Simulation summary

[r2SCAN with HSE06 band edges] Pd3Be on amorphous SiO2 (remark: a learned potential made the glass; doubtful): p-type SBH = 4.64 eV
[r2SCAN with HSE06 band edges] Ti3Hf on top of a-Al2O3 (remark: a learned potential made the glass; doubtful): p-type SBH = 4.68 eV
[r2SCAN with HSE06 band edges] AuSc on top of a-Al2O3 (remark: a learned potential made the glass; doubtful): p-type SBH = 4.75 eV
[r2SCAN with HSE06 band edges] AuMo on amorphous SiO2 (remark: a learned potential made the glass; doubtful): p-type SBH = 4.98 eV
[r2SCAN with HSE06 band edges] Hf3Y on top of a-HfO2 (remark: a learned potential made the glass; doubtful): p-type SBH = 4.53 eV
[r2SCAN+rVV10 with HSE06 band edges] P63/mmc V2AlC(0001) on Pbca PdSe2(001) (remark: this method failed a lab check: a barrier's change between two metals on one substrate): p-type SBH = 0.287 eV
[r2SCAN+rVV10 with HSE06 band edges] gadolinium antimonide (100) [Fm-3m]/lead sulfide (100) [Fm-3m] contact, coincidence cell 2 (remark: this method failed a lab check: a barrier's change between two metals on one substrate; 4f levels left out): p-type SBH = 0.440 eV
[r2SCAN with hybrid band edges] a-GaYO3/4H-SiC heterojunction (remark: a learned potential made the glass): VBO (hole barrier) = 2.52 eV
[r2SCAN with HSE06 band edges] SbTa on amorphous HfO2 (remark: a learned potential made the glass; doubtful): p-type SBH = 3.35 eV
[r2SCAN with HSE06 band edges] Ni3Be on top of a-ZrO2 (remark: a learned potential made the glass; doubtful): p-type SBH = 3.56 eV
[r2SCAN with HSE06 band edges] La3Ir on top of a-HfO2 (remark: a learned potential made the glass; doubtful): p-type SBH = 4.58 eV
[r2SCAN+rVV10 with HSE06 band edges] platinum (110) [Fm-3m]/polonium dioxide (110) [Fm-3m] contact (remark: this method failed a lab check: a barrier's change between two metals on one substrate): p-type SBH = 2.02 eV
[r2SCAN with HSE06 band edges] AlW on top of a-ZrO2 (remark: a learned potential made the glass; doubtful): p-type SBH = 4.28 eV
[r2SCAN+rVV10 with HSE06 band edges] Pnma FeB(110) on Fm-3m PbS(100) (remark: this method failed a lab check: a barrier's change between two metals on one substrate): p-type SBH = 0.361 eV
[r2SCAN with HSE06 band edges] HfW on amorphous Al2O3 (remark: a learned potential made the glass; doubtful): p-type SBH = 4.58 eV
[r2SCAN with HSE06 band edges] W3Cu on amorphous SiO2 (remark: a learned potential made the glass; doubtful): p-type SBH = 5.03 eV
[r2SCAN with HSE06 band edges] AuPt on top of a-HfSiO4 (remark: a learned potential made the glass; doubtful): p-type SBH = 3.44 eV
[r2SCAN with hybrid band edges] a-Nb0.6Al0.4O2.1/4H-SiC heterojunction (remark: a learned potential made the glass): VBO (hole barrier) = 2.54 eV
[r2SCAN with HSE06 band edges] Pt3Sb on amorphous Al2O3 (remark: a learned potential made the glass; doubtful): p-type SBH = 3.40 eV
[r2SCAN with HSE06 band edges] rhodium on top of a-Al2O3 (remark: a learned potential made the glass; doubtful): p-type SBH = 3.47 eV
[r2SCAN+rVV10 with HSE06 band edges] monolayer PbI2 on Mg(0001) (remark: this method failed a lab check: a barrier's change between two contacts, against spectra): p-type SBH = 2.86 eV
[r2SCAN with hybrid band edges] a-B0.9Ba0.1O1.45/gallium nitride heterojunction (remark: a learned potential made the glass): VBO (hole barrier) = 2.19 eV
[r2SCAN with hybrid band edges] amorphous Al0.6Ho0.4O1.5 on GaN (remark: a learned potential made the glass; 4f levels left out): VBO (hole barrier) = 1.04 eV
[r2SCAN+rVV10 with HSE06 band edges] titanium nitride (100) [Fm-3m]/bismuth selenide (0001) [R-3m] contact (remark: this method failed a lab check: a barrier's change between two metals on one substrate): p-type SBH = 1.39 eV
[r2SCAN with HSE06 band edges] OsRu on top of a-ZrO2 (remark: a learned potential made the glass; doubtful): p-type SBH = 3.40 eV
[r2SCAN with HSE06 band edges] Tl3Hf on top of a-ZrO2 (remark: a learned potential made the glass; doubtful): p-type SBH = 4.25 eV
[r2SCAN+rVV10 with HSE06 band edges] niobium monoboride (111) [Cmcm]/bismuth selenide (0001) [R-3m] contact (remark: this method failed a lab check: a barrier's change between two metals on one substrate): p-type SBH = 0.619 eV
[r2SCAN with HSE06 band edges] zirconium monosilicide on top of a-ZrO2 (remark: a learned potential made the glass; doubtful): p-type SBH = 4.17 eV
[r2SCAN with HSE06 band edges] AuRu on top of a-HfO2 (remark: a learned potential made the glass; doubtful): p-type SBH = 3.10 eV
[r2SCAN with HSE06 band edges] AgTi on top of a-HfO2 (remark: a learned potential made the glass; doubtful): p-type SBH = 4.27 eV
[r2SCAN with HSE06 band edges] Ag3Pt on top of a-ZrO2 (remark: a learned potential made the glass; doubtful): p-type SBH = 3.64 eV
[r2SCAN with HSE06 band edges] Hf3Al on top of a-HfSiO4 (remark: a learned potential made the glass; doubtful): p-type SBH = 4.84 eV